Within PET-OMat-S (machine-learned potential), HfPt₂Si₂ (space group I4/mmm, No. 139) is found to have a mean atomic volume of 16.0 Å3/atom.
Within r²SCAN, AgBa₂Mg (space group Amm2, No. 38) is found to have a mean atomic volume of 40.6 Å3/atom.
Within r2SCAN+D3(BJ)-ATM, ordered Rb₀.₇₅K₀.₂₅I (space group Cmmm, No. 65) (-2% biaxial strain in the (001) plane) is found to have a mean atomic volume of 46.8 Å3/atom.
N₂NbV (space group Pmm2, No. 25) was studied in r2SCAN+SOC, where its mean atomic volume equals 9.7 Å3/atom.
Li₄PbRh₄Si₃ (space group I4mm, No. 107) was studied in r²SCAN, where its mean atomic volume equals 17.1 Å3/atom.
Within PBEsol, FeHf₂Mn₃ (space group R3̄m, No. 166) (+1% uniaxial strain along [0001]) is found to have a mean atomic volume of 13.6 Å3/atom.
Within r2SCAN+D4, silver metaborate (space group I4̄2d, No. 122) is found to have a mean atomic volume of 9.2 Å3/atom.
Y2Sc2InN5 (space group Immm) was studied in PBEsol, where its mean atomic volume equals 12.8 Å3/atom.